DFT results

HSE06 on r2SCAN geometries predicts that an O atom (bonded to 3 In and 1 Ga; 3.08 Å from the defect) at an O vacancy holding one H (charge -1; as H on metal; the missing O was bonded to 4 In; nearest metals In at 2.2 Å, In at 2.3 Å, In at 2.5 Å, In at 2.6 Å and Ga at 3.5 Å) in amorphous oxide with a metal composition of In:Ga:Zn = 3:1:1 (remark: such values missed their lab check; a learned potential made the glass; it may ionize in a larger cell; metals trap two of the electrons, and in HSE06 such forms are almost never as stable as charge +1) has an oxygen-17 quadrupolar coupling C_Q of -1.72 MHz.

PBEsol predicts that a gold substitutional on indium in bixbyite In2O3 in Ia-3, #206 (In(S6) site, q = 0) has an on-site IFC of Au (softest axis) of 11.9 eV/Å², an Au self-force constant in the principal direction of intermediate stiffness of 30.8 eV/Å² and an on-site IFC of Au (stiffest axis) of 34.3 eV/Å².

rev-vdW-DF2//r2SCAN+rVV10 predicts that the ligand transfer F* + SiCl(CH3)3 → Cl* + SiF(CH3)3, which hands Cl to a top Hf atom (originally bonded to 5 F and 3 O) on fluorinated monoclinic HfO2(-111) surface at a F coverage of 18.3 nm⁻² (surface area of 1.31 nm² per cell) (remark: not checked against measurements; a surface atom is also pulled from its site; the starting site has a lower form; the surface is metastable, as it has a lower form) has a reaction energy from the separated reactants to the adsorbed products, before desorption of 0.12 eV.

r²SCAN gives an O atom (bonded to 1 In and 3 Zn; 3.31 Å from the defect) at an O vacancy (charge +2; the missing O was bonded to 1 In and 3 Zn; nearest metals Zn at 1.8 Å, Zn at 2.0 Å, Zn at 2.2 Å, In at 2.4 Å and Ga at 3.5 Å) in amorphous oxide with a metal composition of In:Ga:Zn = 1:1:4 (remark: not checked against measurements; a learned potential made the glass; without the cell's charged background, about 0.2 eV higher per unit of positive charge; with the core hole its sign may differ) an initial-state O 1s core-level shift (CLS) from the mean O binding energy in the defect-free film of 0.23 eV and an initial-state ΔBE(O 1s) vs. the same atom without the defect of 0.07 eV.

ωB97M-V//ωB97X-D3(BJ) predicts that the reactant complex of the gas-phase abstraction MoI4 + SiCl3 → MoI3 + SiCl3I (quartet) (remark: not checked against measurements) has an enthalpy relative to the separated reactants at 298 K of -65.1 kJ mol⁻¹.

rev-vdW-DF2 gives ZrSSe (Se/Zr/S, bottom to top) atop monolayer SnSe2, AbC BaC stacking (registry given bottom first, anions in caps, strained to a shared lattice constant a) (remark: not checked against measurements) an electrostatic potential jump from the vacuum below to the vacuum above of -36.0 mV, an ω_shear (rigid layers) of 16.3 cm-1 and a rigid-layer breathing mode frequency of 31.4 cm-1.

PBEsol gives Sr-site-substituted SrTiO3 in the perovskite structure (4 Ca per 8 f.u.) (one quasi-random arrangement, film strained +2% biaxially in the (111) plane, P1 structure) (remark: not checked against measurements) an average in-plane normal stress (positive in tension) of 6.0 GPa.

TASK on r2SCAN geometries predicts that germanium-doped InSb (F-43m) with a dopant concentration of 9.0×10²⁰ atoms/cm³ (6.25% of the antimony replaced) (without spin-orbit coupling, r2SCAN+rVV10 cell size and shape kept as before doping, periodically spaced neutral dopants) (remark: the same calculation in HSE06 missed its lab check) has an increase in the optical gap ΔE_g,opt (undoped host, rigid bands, equal hole density) of 0.624 eV, a plasma effective mass of holes (undoped host, rigid bands, same carrier density) of 0.387 mₑ and a rigid-band unscreened plasma energy of the pristine host at equal hole density of 1.79 eV.